At the MACE-MPA-0 (machine-learned potential) level, Fe3Al2Si (P63/mmc, hexagonal) shows a heat of formation of -0.31 eV atom⁻¹.
According to DFT (LDA), Ag8Zn2Ga (C2/m) (remark: doubtful: it includes the strain energy of another functional's geometry) has a heat of formation of -0.03 eV atom⁻¹.
According to PET-OMAD-S (machine-learned potential), Heusler V3Al has a heat of formation of -0.08 eV atom⁻¹.
At the r²SCAN+SOC level, W3Al8 (C2/m, monoclinic) shows a heat of formation of -0.18 eV atom⁻¹.
According to hybrid DFT (HSE06), TiV2Mo (Fm-3m, cubic) (remark: doubtful: it includes the strain energy of another functional's geometry) has a heat of formation of 0.03 eV atom⁻¹.
According to hybrid DFT (HSE06), Hf2RuAu6 (C2/m, monoclinic) (remark: doubtful: it includes the strain energy of another functional's geometry) has a heat of formation of -0.41 eV atom⁻¹.
At the DFT (LDA) level, Sr2SO5 (C2, monoclinic) (remark: doubtful: it includes the strain energy of another functional's geometry) shows a heat of formation of -1.94 eV atom⁻¹.
According to hybrid DFT (HSE06), Cd2GaNO2 (Cmc21, orthorhombic) has a heat of formation of -0.90 eV atom⁻¹.
At the DFT (PBEsol) level, YbPdIr (Imma, orthorhombic) (remark: doubtful: two programs disagree under PBEsol) shows a heat of formation of -0.59 eV atom⁻¹.
At the DFT (PBEsol) level, MgCd2Se3 (C2/m) shows a heat of formation of -0.72 eV atom⁻¹.
At the DFT (PBEsol) level, BaAl2S2Se2 (Cccm, orthorhombic) shows a heat of formation of -1.40 eV atom⁻¹.
At the r²SCAN+D3(BJ) level, Hf3ZrS8 (Cm, monoclinic) shows a heat of formation of -1.88 eV atom⁻¹.
At the DFT (r2SCAN) level, PtCoNiCu3 (Cm) shows a heat of formation of 0.00 eV atom⁻¹.
According to PET-MAD-S 1.6 (machine-learned potential), TlAgSnFCl5 (Imm2, orthorhombic) has a heat of formation of -1.24 eV atom⁻¹.
At the mBEEF level, Ba2WO5 (Pnma, orthorhombic) (remark: doubtful: it includes the strain energy of another functional's geometry) shows a heat of formation of -2.93 eV atom⁻¹.
At the DFT (r2SCAN) level, ZrCu2Zn (Fm-3m) shows a heat of formation of -0.25 eV atom⁻¹.
At the PET-OMat-S (machine-learned potential) level, Rh5InAl4 (P4/mmm, tetragonal) shows a heat of formation of -0.94 eV atom⁻¹.
At the PET-OMat-S (machine-learned potential) level, RbCdSbBr5Cl (P1, triclinic) shows a heat of formation of -1.17 eV atom⁻¹.
At the r²SCAN+rVV10 level, BaAuNiSn2 (P4/nmm) shows a heat of formation of -0.53 eV atom⁻¹.
According to DFT (r2SCAN), La8SbAs4S3 (R-3m, rhombohedral) has a heat of formation of -2.04 eV atom⁻¹.
At the PET-MAD-S 1.6 (machine-learned potential) level, Pd4Ge (Cmmm, orthorhombic) shows a heat of formation of -0.31 eV atom⁻¹.
According to DFT (LDA), InSnI3 (R-3) (remark: doubtful: it includes the strain energy of another functional's geometry) has a heat of formation of -0.68 eV atom⁻¹.
At the PET-OMat-S (machine-learned potential) level, NiAu5 (C2/m) shows a heat of formation of 0.03 eV atom⁻¹.
At the DFT (r2SCAN) level, YPdBi2 (P4/nmm, tetragonal) shows a heat of formation of -0.69 eV atom⁻¹.
At the hybrid DFT (HSE06) level, MgLaYAg (P4mm) (remark: doubtful: it includes the strain energy of another functional's geometry) shows a heat of formation of -0.22 eV atom⁻¹.
At the TM level, Sc2ZrPd (P4/mmm, tetragonal) (remark: doubtful: it includes the strain energy of another functional's geometry) shows a heat of formation of -0.39 eV atom⁻¹.
At the DFT (r2SCAN) level, LaY5Sn3N2 (Imm2, orthorhombic) shows a heat of formation of -1.22 eV atom⁻¹.
At the hybrid DFT (HSE06) level, CaIrGaAl (C2/m) (remark: doubtful: it includes the strain energy of another functional's geometry) shows a heat of formation of -0.72 eV atom⁻¹.
According to AM05, SrPd4Ag (F-43m, cubic) has a heat of formation of -0.32 eV atom⁻¹.
According to hybrid DFT (HSE06), Mg2HgZn2Te5 (Imm2, orthorhombic) has a heat of formation of -0.71 eV atom⁻¹.
According to DFT (PBEsol), Mn3Cr8Si5 (Pm-3m, cubic) (remark: doubtful) has a heat of formation of -0.16 eV atom⁻¹.
At the r²SCAN+rVV10 level, Sr3SiO (Pnma, orthorhombic) shows a heat of formation of -1.53 eV atom⁻¹.